Simulation summary

Al1 Ir1 (Pm-3m, no. 221), free-standing (110) slab, 1.06 nm thick,, 5 atomic layers; r2SCAN (remark: not checked against measurements); formation energy per atom relative to the parent bulk crystal at 0 K: 0.327 eV atom⁻¹; energy relative to bulk, normalised to the nominal surface area (T = 0 K): 2.07 J m-2
ordered Mg0.125Zn0.875Se (F-43m, no. 216), zirconium at the magnesium position (Zr_Mg), an ordered alloy; DD-RSH-CAM; nearest-neighbour Zr–Se distance, charge state +2: 2.51 Å; Δr(Zr) from the lattice site, q = +2: 0.03 Å; nearest-neighbour Zr–Se distance, charge state +1: 2.58 Å; Δr(Zr) from the lattice site, q = +1: 0.02 Å